First-principles data

compound  symmetry  system  functional  remark  result
Cu2InAlO4  C2/m  +1% biaxial strain in the (001) plane  RPBE  -  energy relative to the unstrained cell 1.968 meV/atom; mean in-plane stress, positive in tension 2.469 GPa
BePbAs2  R3m  -  DFT-LDA  -  volume 22.8 Å³/atom
La2YLuO6  P3m1  P3m1 order with 40% unlike pairs  DFT (PBE)  -  volume 15.0 Å³/atom
CrMoNi₆ intermetallic  Pmm2, #25  -  DFT (PBE)  -  lattice constant a 4.162 Å; lattice constant b 5.026 Å; lattice constant c 4.405 Å; density 9.011 g/cm³; mean distance to the nearest neighbour 2.493 Å
GeS2  Ibam  -  DFT-LDA  -  calculated smallest direct gap 1.327 eV
HfTi3Si4  P21/m  -  PW91  doubtful: it includes the strain energy of another functional's geometry  formation energy -0.74 eV/atom
barium selenide (BaSe)  Fm3̄m, #225  on the lattice of BaTe  DFT (PBE)  -  mean distance to the nearest neighbour 3.544 Å; mean distance from the Se site to its 6 nearest neighbours 3.544 Å
CoPd  R-3m  +2% uniaxial strain along [0001]  DFT (PBEsol)  -  mean transverse strain -0.442 %